Simulation summary

nitrogen-on-oxygen substitutional defect in InGaZnO4 (amorphous), at an O site originally bonded to Ga at 1.88 Å, Ga at 1.96 Å, Zn at 2.08 Å, In at 2.28 Å by DD-PBE0 (remark: a learned potential made the glass; not checked against measurements, and a related check on crystals missed; a single hole may be bound too weakly; one site in one model) -> correlation energy U including structural relaxation -0.78 eV